{"formula": "Ti8C5", "sg": "R-3m", "case": "neutral C monovacancy (site 1 of 3), 26-atom simulation cell, C-rich chemical potentials", "xc": "DFT (r2SCAN)", "remark": "doubtful: it includes the strain energy of another functional's geometry", "E_form [eV]": 3.08}
{"formula": "Ca2Si3C", "sg": "R32", "case": "B substituting for C, 1 in 4", "xc": "DFT-PBE", "ΔE_sub [eV]": -1.16}